Calculated properties

1. Fe2Co5, (100)-oriented film, around 8 Å thick, {310} surface in the parent cubic setting, substitutional Mn on the outermost Fe sites: DFT-PBE work function 4.00 eV